{"compound": "Ge_Ga defect near the interface of SiO2 with the polar faces of GaN", "system": "depth 3.2 Å in the GaN, Ga-polar (0001) face against SiO2, interface 1", "method": "HISS", "remark": "one site in one model; shallow levels aren't counted", "stable defect charge at EF − EV = 0, with EV that of GaN [e]": 1, "charge state with the lowest formation energy for EF at the CBM of GaN [e]": 0.00}